Calculations on a Zn atom (bonded to 4 O; 3.53 Å from the defect) at an O vacancy (charge +2; the missing O was bonded to 1 In, 1 Ga and 1 Zn; nearest metals In at 2.3 Å, Zn at 2.4 Å, Ga at 2.7 Å, Zn at 2.9 Å and Zn at 3.5 Å) in low-density amorphous InGaZnO4 (4.75 g/cm³) with HSE06 on r2SCAN geometries (remark: such values missed their lab check; a learned potential made the glass; includes a lasting rearrangement of the glass) yield a ⁶⁷Zn quadrupole coupling C_Q (eQV_zz/h) of -24.4 MHz.